clean (110) surface of molybdenum, one impact of a neutral 75 eV Ar atom, incident along the normal, aimed at a point 0.1 Å from the highest Mo atom, on a line that passes 0.10 Å from Mo at the top and 1.47 Å from Mo 2.1 Å below the top, slab at 0 K / r²SCAN molecular dynamics (remark: one trajectory, not a mean) / kinetic energy of all atoms neither sputtered nor reflected at the end of the run (701 fs): 8.56 eV / potential energy change at the end of the simulation (701 fs): 11.59 eV / energy dissipated by the damping representing the surrounding solid by the end of the 701 fs run: 38.89 eV
Si0.5Ge0.5(100)-(2×1):Cl surface with one Cl bonded to each dimer atom, one impact of a neutral 25 eV Ar atom, incident along the normal, aimed at a point 0.1 Å from the highest Si atom, on a line that passes 0.64 Å from Cl 1.9 Å above the top and 0.10 Å from Si at the top, slab at 0 K / r²SCAN molecular dynamics (remark: one trajectory, not a mean) / kinetic energy of all atoms neither sputtered nor reflected at the end of the run (702 fs): 3.36 eV / potential energy change at the end of the simulation (702 fs): 9.49 eV / energy dissipated by the damping representing the surrounding solid by the end of the 702 fs run: 9.93 eV
bare silicon (100) with p(2×2) dimer buckling, one impact of a neutral 50 eV Xe atom, incident along the normal, on a line that passes 1.79 Å from Si at the top and 0.84 Å from Si 1.4 Å below the top, slab at 0 K / r²SCAN molecular dynamics (remark: one trajectory, not a mean) / kinetic energy of all atoms neither sputtered nor reflected at the end of the run (1051 fs): 6.02 eV / potential energy change at the end of the simulation (1051 fs): 13.35 eV / energy dissipated by the damping representing the surrounding solid by the end of the 1051 fs run: 30.75 eV
bare monoclinic HfO2(-111), one impact of a neutral 25 eV Br atom, incident along the normal, on a line that passes 0.80 Å from O 1.2 Å below the top and 1.59 Å from Hf 1.2 Å below the top, slab at 0 K / r²SCAN molecular dynamics (remark: one trajectory, not a mean) / kinetic energy of all atoms neither sputtered nor reflected at the end of the run (377 fs): 8.10 eV / potential energy change at the end of the simulation (377 fs): 9.12 eV / energy dissipated by the damping representing the surrounding solid by the end of the 377 fs run: 7.75 eV